Simulation summary

r²SCAN-L run on Hf3 S7 Te1 Zr1 in #156, Bi dopant on a Zr site, 1 in every 4 substituted (remark: doubtful: it includes the strain energy of another functional's geometry) finished: substitution energy = 4.3 eV
HSE06 hybrid DFT run on Hf2 Ir1 N1 Zr1 in #63, Ru dopant on an Ir site, 1 in every 6 substituted finished: substitution energy = 0.9 eV